RbKAu2C4 (P-4m2) | DFT (LDA) | formation energy per atom: 0.33 eV per atom
In3As2Sb (I-4m2, No. 119) | PET-OMAD-S (machine-learned potential) | formation energy per atom: -0.14 eV per atom
Mg4ZnSe5 (I4/m) | DFT (LDA) (remark: doubtful: it includes the strain energy of another functional's geometry) | formation energy per atom: -1.10 eV per atom
MgHf2C (R3m) | optB86b-vdW (remark: doubtful: it includes the strain energy of another functional's geometry) | formation energy per atom: -0.51 eV per atom
ThCr2Si2-type BaRh2As2 (I4/mmm, No. 139) | mBEEF (remark: doubtful: it includes the strain energy of another functional's geometry) | formation energy per atom: -0.97 eV per atom
CoGe2 (I4/mcm) | DFT (LDA) | formation energy per atom: -0.24 eV per atom
NiCuIn (F-43m) | optB88-vdW | formation energy per atom: 0.22 eV per atom
Al2SSe2 (Cm, No. 8) | DFT-PBEsol | formation energy per atom: -0.88 eV per atom
SrCaBr2 (R-3m, No. 166) | DFT-PBEsol | formation energy per atom: -1.49 eV per atom
BaPtZn2Sn (I4mm) | r²SCAN+SOC | formation energy per atom: -0.55 eV per atom
LaCo2BGe (I4mm, No. 107) | DFT-PBEsol | formation energy per atom: -0.52 eV per atom
Ti3Pd2 (I4/mmm, No. 139) | DFT-PBEsol | formation energy per atom: -0.41 eV per atom
Ti3AuRh2 (P4/mmm, No. 123) | DFT-r2SCAN | formation energy per atom: -0.68 eV per atom
InHf2Ti (P4/mmm, No. 123) | DFT-HSE06 | formation energy per atom: -0.13 eV per atom
K2PbBi2 (Ibam, No. 72) | SCAN (remark: doubtful: it includes the strain energy of another functional's geometry) | formation energy per atom: -0.28 eV per atom
V2RhSi2 (P4/mbm) | DFT-HSE06 (remark: doubtful: it includes the strain energy of another functional's geometry) | formation energy per atom: -0.67 eV per atom
antiperovskite La3AlC | DFT-HSE06 (remark: doubtful: it includes the strain energy of another functional's geometry) | formation energy per atom: -0.29 eV per atom
La4Ge2Br3Cl (Cm) | rev-vdW-DF2 | formation energy per atom: -1.72 eV per atom
Ba2HfS2Se2 (I4/mmm, No. 139) | DFT-PBEsol | formation energy per atom: -1.94 eV per atom
InGa3N4 (R3m, No. 160) | DFT-r2SCAN | formation energy per atom: -0.44 eV per atom
LaSc2In3 (P4/mmm, No. 123) | DFT-HSE06 (remark: doubtful: it includes the strain energy of another functional's geometry) | formation energy per atom: -0.53 eV per atom
ScTiCu4GaAl (P4/mmm, No. 123) | DFT-r2SCAN | formation energy per atom: -0.38 eV per atom
Sr2SnO4 (Cmce, No. 64) | r²SCAN+D3(BJ)-ATM | formation energy per atom: -2.70 eV per atom
Li2InYSe4 (P2/m, No. 10) | DFT-r2SCAN | formation energy per atom: -1.46 eV per atom